- trigonal In₄P₃Sb (P3m1, No. 156), neutral point defect V_In (site 3 of 4), 32-atom supercell: HSE06 (remark: doubtful: the moment doesn't fit the electron count, so bands are partly filled on this k-mesh) computed gap between filled and empty levels 0.000 eV, net spin moment of the cell 2 μB, largest spin moment on one atom 0.433 μB
- trigonal GaIn₃Te₂Se₂ (P3m1, No. 156), point defect Ge_In (next to 1 In and 3 Te), sublattice concentration 1/12: r2SCAN+rVV10 (remark: doubtful: the moment doesn't fit the electron count, so bands are partly filled on this k-mesh) computed gap between filled and empty levels 0.000 eV
- 2H delafossite silver aluminium oxide, point defect Hg_Al, +1% equibiaxial strain parallel to (0001), Hg doping level 25%: PBE (remark: doubtful: the moment doesn't fit the electron count, so bands are partly filled on this k-mesh) computed gap between filled and empty levels 0.000 eV
- C54 Al₂Ru, point defect Co_Ru, sublattice concentration 1/8: PBE computed gap between filled and empty levels 0.000 eV